At the HSE06 ΔSCF on r2SCAN geometries level, an O atom (neighbours Zn at 1.95 Å (which has 4 O), Zn at 2.00 Å (4 O), Zn at 2.04 Å (4 O), Zn at 2.07 Å (4 O)) in amorphous In-Ga-Zn oxide (In:Ga:Zn = 1:1:2) (defect-free, quenched sample 6) (remark: not checked against measurements; a learned potential made the glass) shows an O 1s XPS binding energy shift vs. the mean over O atoms in the defect-free film of 0.21 eV. According to transition-state theory on HSE06-D3(BJ)//r2SCAN+rVV10, bis(cyclopentadienyl)dimethylhafnium adsorbed on a full inhibitor layer of acetylacetone (enol) (bound by Hacac + OH* → C5H7O2* + H2O; 3.3 per nm²) on amorphous HfO<sub>2</sub> with 6.7 OH/nm² (1.19 nm² slab cell, gas phase at 10 Pa) (remark: not checked against measurements; one patch of a glass that a learned potential made; with estimated vibrations) has a log10 θ<sub>eq</sub> of the intact molecule at 250 °C, neglecting reactions of -8.1. At the transition-state theory on r2SCAN-D4//PBE0-D3(BJ) level, the gas-phase reaction TaBr5 + H2O → TaBr4(OH) + HBr (remark: not checked against measurements; the barrier from the reactants' complex may be much higher) shows a log10 k<sub>eff</sub> (s⁻¹) per molecule at 100 Pa co-reactant pressure and 200 °C of 2.4, a log10 k<sub>eff</sub> (s⁻¹) per molecule at 100 Pa co-reactant pressure and 300 °C of 2.5 and a log10 k<sub>eff</sub> (s⁻¹) per molecule at 100 Pa co-reactant pressure and 400 °C of 2.5. At the B3LYP-D4/C-PCM level, the first transition state in the aqueous oxidation of the Ge-Si bond of Ge(OSiH3)(SiH3)2-SiH3 (a cluster model of SiGe under its native oxide) by peracetic acid (3 further explicit waters, etchant at 1 mol/L, multistep oxidation; at this point: Si-O forms and H transfer) shows a distance between the central Ge and the leaving Si of 2.407 Å and an abs(ν<sub>imag</sub>) of 110 cm^-1. At the scalar-relativistic MP2 level, an isolated neutral P–Se atom pair (lowest state found, impact parameter b = 0, vs. E<sub>cm</sub>) (remark: not checked against measurements) shows a closest-approach distance at 1000 eV of 0.506 Å. According to B3LYP-D4/C-PCM with no outer waters, [WOF<sub>2</sub>(OH)(H<sub>2</sub>O)<sub>2</sub>](aq) (distorted octahedral, S = 1/2) has an O–H bond length of the H with the most positive partial charge of 0.974 Å, a zero-point energy (ZPE) of 183.9 kJ/mol and a number of atoms directly bonded to the tungsten atom of 6. At the DFT (r2SCAN) level, wurtzite AlN with 8.33% Zn and 8.33% Ti on the cation sublattice (film orientation (0001), +1% biaxial strain, single quasi-random Al<sub>40</sub>Zn<sub>4</sub>Ti<sub>4</sub>N<sub>48</sub> supercell, mono-domain) (remark: not checked against measurements) shows a piezoelectric stress constant e33 of 1.91 C m⁻², a piezoelectric stress constant e31 of -0.49 C m⁻², a piezoelectric stress constant e15 of -0.18 C m⁻² and a piezoelectric modulus e<sub>31</sub>,f of a laterally clamped film of -1.20 C m⁻². At the r2SCAN ΔSCF on r2SCAN+rVV10 geometries level, a Cl atom (bonded to 2 Zn of the surface) of reacted SiMe3Cl (split into C3H9Si (on O) and Cl (on Zn)) on bare a-InGaZnO<sub>4</sub> surface (θ = 0.86 nm⁻²) (remark: not checked against measurements; one small patch, and a learned potential made the glass; other products may be lower) shows a ΔE<sub>B</sub>(Cl 2p3/2) vs. Si-bound Cl in SiMe3Cl(g) of -0.65 eV, an initial-state part of the Cl 2p3/2 shift (relative to Cl bonded to Si in gaseous SiMe3Cl) of 0.91 eV and a final-state (screening) part of the Cl 2p3/2 shift (relative to Cl bonded to Si in gaseous SiMe3Cl) of -1.56 eV. According to PBEsol on r2SCAN geometries, zinc interstitial in amorphous Ta<sub>36</sub>Si<sub>14</sub>N<sub>50</sub> (relaxed from the largest voids, site-averaged) (remark: the same calculation in r2SCAN missed its lab check; a learned potential made the glass; other atoms move most in some hops; the glass settled further at some sites; a lower path may be missing; single hops understate the barrier to diffusion) has an energy barrier of the most facile single hop of 1.36 eV and a formation energy of the saddle-point configuration of the lowest-barrier hop, with μ_Zn = E(bulk Zn) of 1.94 eV. According to optB88-vdW//rev-vdW-DF2, the reaction MoOI2* → MoOI* + I* on Si-terminated tetragonal MoSi2(112) (remark: this method puts whole depositions too far uphill) has a reaction energy at infinite separation of the adsorbed species of -0.46 eV. At the optB88-vdW//rev-vdW-DF2 level, cod adsorbed on Ir(111) (cod: 1,5-cyclooctadiene) (remark: the same calculation in rev-vdW-DF2 missed its lab check on binding energies) shows a harmonic-oscillator adsorption free energy at 10 Pa, 200 °C of -0.52 eV, a harmonic-oscillator adsorption free energy at 10 Pa, 300 °C of -0.21 eV and a harmonic-oscillator adsorption free energy at 10 Pa, 400 °C of 0.09 eV. According to r2SCAN-D4//ωB97X-D3(BJ), the gas-phase ion-pair formation e⁻ + Hf(MeCp)2Me(OMe) → Hf(MeCp)2Me⁺ + OCH3⁻ + e⁻ (remark: not checked against measurements) has a thermodynamic threshold (T = 0 K) of 8.58 eV. According to LAK on r2SCAN geometries, an O atom (bonded to 3 In and 1 Zn; 3.28 Å from the defect) at an O vacancy holding one H (charge +1; as H on metal; the missing O was bonded to 2 In, 1 Ga and 1 Zn; nearest metals In at 2.1 Å, Ga at 2.1 Å, In at 2.2 Å, Zn at 2.4 Å and Zn at 3.4 Å) in a-In–Ga–Zn–O with cation ratio In:Ga:Zn = 4:1:1 (remark: such values missed their lab check; a learned potential made the glass) has a C_Q (e²qQ/h) of ¹⁷O of 1.92 MHz. According to ωB97X-D3(BJ), gaseous CFCl3⁻ (doublet, much stretched, anion of: trichlorofluoromethane) has a C-F internuclear distance of 1.343 Å and a shortest C–Cl distance of 1.768 Å. According to PBE0-D3(BJ)//ωB97X-D3(BJ), the gas-phase dissociation MoCl(NMe2) → Mo(NMe2) + Cl (remark: not checked against measurements) has a BDE(0 K) of 4.56 eV. According to r2SCAN-D4//ωB97X-D3(BJ), W–C<sub>6</sub>H<sub>6</sub> bond cleavage in gas-phase W(C<sub>6</sub>H<sub>6</sub>) (remark: not checked against measurements; a ground state's spin is unsure) has a BDE(0 K) of 1.78 eV.